First-principles data

single Bi adatom at a close-packed step of Ag(100); DFT (PBEsol) (remark: the same calculation in r2SCAN+rVV10 missed its lab check on barriers); E$_{a}$ for hopping on the upper terrace 0.700 eV; migration barrier along the step bottom, by hopping 0.329 eV; barrier for adatom descent by rolling over the step edge, from the upper-edge site 1.138 eV; Ehrlich-Schwoebel (ES) barrier, hopping mechanism, as descent saddle minus terrace saddle 0.408 eV; step-edge exchange barrier for downward transport, referenced to the adatom at the upper edge 0.544 eV; step-edge (Ehrlich–Schwoebel) barrier for interlayer exchange, descent saddle minus terrace saddle -0.186 eV